Computed values

Within r²SCAN+D3(BJ)-ATM+SOC, In<sub>9</sub>AlGa<sub>2</sub>Te<sub>3</sub>Se<sub>9</sub> (P31m) (remark: doubtful: it includes the strain energy of another functional's geometry) is found to have an E<sub>mix</sub> (ref. In<sub>3</sub>GaTeSe<sub>3</sub> and In<sub>3</sub>AlTeSe<sub>3</sub>, both P3m1) of -0.516 meV per atom.